First-principles data

[PBEsol on HSE06 bands with spin–orbit coupling] tetragonal ordered Cs0.5Na0.5MgAs (space group P4mm): spherically averaged electron mobility μ_n (300 K) = 287.2 cm² V⁻¹ s⁻¹, electron mobility (⊥ c, 300 K) = 308.9 cm² V⁻¹ s⁻¹, electron mobility along the c axis at 300 K = 243.7 cm² V⁻¹ s⁻¹, directionally averaged hole mobility at 300 K = 22.48 cm² V⁻¹ s⁻¹, mobility of holes parallel to the basal plane at T = 300 K = 30.20 cm² V⁻¹ s⁻¹, c-axis hole mobility at 300 K = 7.034 cm² V⁻¹ s⁻¹
[PET-OMAD-S+D3(BJ) (machine-learned potential)] tetragonal ordered Mg0.2Zn0.8S0.2Se0.8 (space group I-4m2): modulus of rigidity (Hill average) = 24.02 GPa, Young's modulus E in the Hill approximation = 64.21 GPa, C11 = 107.7 GPa, C12 = 33.26 GPa, C13 = 55.09 GPa, C33 = 87.50 GPa